Calculated properties

[r2SCAN] ordered BeGe₀.₅Si₀.₅P₂ (I4̄, tetragonal): bulk modulus = 95 GPa